First-principles data

According to LAK on r2SCAN geometries, an O atom (bonded to 2 In and 1 Ga; 2.87 Å from the defect) at interstitial H (charge +1; as a hydroxyl; nearest metals Zn at 2.3 Å, Zn at 2.4 Å, Zn at 2.8 Å, In at 2.9 Å and Zn at 2.9 Å) in a-InGaZnO (In:Ga:Zn = 4:2:3) (remark: such values missed their lab check; a learned potential made the glass) has a quadrupole coupling C_Q of ¹⁷O of 3.83 MHz.